1. HI* dissociation into H* and I* on C2H5-covered Ru(0001) (C2H5 coverage 5.9 nm⁻²), slab cell with a surface area of 1.02 nm²: harmonic transition-state theory on optB88-vdW//rev-vdW-DF2 (remark: the same calculation in rev-vdW-DF2 missed its lab check on clean surfaces' barriers; the barrier may be too low, as DFT didn't follow the whole path) log10 k_f(200 °C) in s⁻¹ 11.4, log10 k_f(300 °C) in s⁻¹ 11.5, log10 k_f(400 °C) in s⁻¹ 11.5, log10 of the reverse reaction rate per site in s⁻¹ at unit coverages and 300 °C -4.6, log10(reaction probability per collision from the gas) at 300 °C, site blocking by the layer ignored -0.8
2. decomposition of surface-bound CH3C(CH)OH to surface-bound CH3C(C)OH and hydrogen adatom on Ir(100): harmonic transition-state theory on rev-vdW-DF2 (remark: this method missed its lab check on barriers) log10 k_f(200 °C) in s⁻¹ 7.7, log10 k_f(300 °C) in s⁻¹ 8.7, log10 k_f(400 °C) in s⁻¹ 9.5, log10 of the reverse reaction rate per site in s⁻¹ at unit coverages and 300 °C 1.1
3. the reaction Rh(EtCp)(cod)* → Rh(cyclo[CCH2CH2CHCHCH2CH2CH])(EtCp)* + H* on Rh(211) precovered with 7.9 O per nm², 1.78 nm² cell, cod: 1,5-cyclooctadiene: harmonic transition-state theory on optB88-vdW//rev-vdW-DF2 (remark: the same calculation in rev-vdW-DF2 missed its lab check on clean surfaces' barriers; the layer rearranges into a higher form than its reference, and a lower one may exist; may be too fast, as any rise to the separated fragments isn't counted) log10 k_f(200 °C) in s⁻¹ 3.1, log10 k_f(300 °C) in s⁻¹ 4.7, log10 k_f(400 °C) in s⁻¹ 5.8, log10(reaction probability per collision from the gas) at 300 °C, site blocking by the layer ignored 0.0
4. bond-breaking step BH3* → BH2* + hydrogen adatom on molybdenum (110) with a preadsorbed N(CH3)2 density of 2.7 nm⁻², slab cell with a surface area of 1.12 nm²: harmonic transition-state theory on RPBE//rev-vdW-DF2 log10 k_f(200 °C) in s⁻¹ 11.3, log10 k_f(300 °C) in s⁻¹ 11.7, log10 k_f(400 °C) in s⁻¹ 12.0, log10 of the reverse reaction rate per site in s⁻¹ at unit coverages and 300 °C 8.2
5. CHCHCHCCH* → CHCCH* + C2H2* on Co/Si-terminated CoSi2(110): harmonic transition-state theory on RPBE//rev-vdW-DF2 log10 k_f(200 °C) in s⁻¹ -5.5, log10 k_f(300 °C) in s⁻¹ -2.3, log10 k_f(400 °C) in s⁻¹ 0.0, log10 of the reverse reaction rate per site in s⁻¹ at unit coverages and 300 °C 2.4
6. surface decomposition of CHNH* to CNH* + H* on the Al termination of Ni2Al3(10-11): harmonic transition-state theory on RPBE//rev-vdW-DF2 log10 k_f(200 °C) in s⁻¹ -6.9, log10 k_f(300 °C) in s⁻¹ -3.3, log10 k_f(400 °C) in s⁻¹ -0.8, log10 of the reverse reaction rate per site in s⁻¹ at unit coverages and 300 °C 2.4
7. reaction HfH(cyclo[CCHCHCHCH])(NH)Cl* → HfH(NH)Cl* + cyclo[CCHCHCHCH]* on Hf/N-terminated HfN(100): harmonic transition-state theory on rev-vdW-DF2 (remark: this method missed its lab check on barriers; the saddle has no imaginary mode on a rigid slab; an earlier saddle may be higher) log10 k_f(200 °C) in s⁻¹ 1.4, log10 k_f(300 °C) in s⁻¹ 3.4, log10 k_f(400 °C) in s⁻¹ 4.8, log10 of the reverse reaction rate per site in s⁻¹ at unit coverages and 300 °C 12.1